Computed values

[SiF5(H2O)]⁻ dissolved in water, singlet octahedral complex; B3LYP-D4/C-PCM with 12 explicit outer waters; mean bond length from Si to F: 1.700 Å; mean bond length from Si to water: 1.828 Å; number of hydrogen bonds donated to the outer waters: 2; number of hydrogen bonds accepted from the outer waters: 5